Simulation summary

[DFT (r2SCAN)] ReAlSi (I4mm), (110) surface: electron work function = 4.39 eV
[DFT (r2SCAN)] monoclinic NiRh₂Bi₆(111̄) surface (P2₁/c), no spin: electron work function = 4.11 eV
[DFT (r2SCAN)] orthorhombic Pt₂CuB (Immm): magnetic moment per atom = 0.00 μ_B/atom
[DFT (r2SCAN)] trigonal CaNi₉Al₁₀(0001) surface (P3m1), no spin: γ_surf = 0.96 J m⁻²